First-principles data

DFT-r2SCAN gives BaPtPuS3 (No. 63) an avg. Bader vol. (Ba) of 25.6 Å^3, an avg. Bader vol. (Pt) of 21.2 Å^3, an avg. Bader vol. (Pu) of 18.6 Å^3 and an avg. Bader vol. (S) of 25.0 Å^3.

DFT-r2SCAN predicts that Ti2AuGa (P4/mmm) has an avg. Bader vol. (Ti) of 11.4 Å^3, an avg. Bader vol. (Au) of 22.3 Å^3 and an avg. Bader vol. (Ga) of 19.9 Å^3.